{"compound": "amorphous SiO2 with 1.4 free OH per nm²", "system": "etch step (*O)2SiF2 + Cl2(g) → (*O)SiClF2 + *OCl (Cl2 breaking the Si-O back bond; once the site has reacted with 1 HF), at the Si that starts bonded to F at 1.58, F at 1.58, O at 1.59 and O at 1.60 Å, whose 1.59 Å bond breaks, 1.45 nm² cell", "method": "rev-vdW-DF2//r2SCAN+rVV10", "remark": "r2SCAN+rVV10 missed its lab check on barriers; a lower path may exist; one patch of a glass that a learned potential made; one site of one small amorphous model; the surface is metastable, as it has a lower form", "activation barrier (from the adsorbed state) [eV]": 2.78, "transition-state energy (relative to the separated reactants) [eV]": 2.42, "reverse barrier [eV]": 1.25, "overall barrier (largest rise from any state to a later one) [eV]": 2.78}